Calculated properties

At the r²SCAN+rVV10 level, the (110) surface of BaCaBi3 (Pnna) shows an electron work function of 3.55 eV.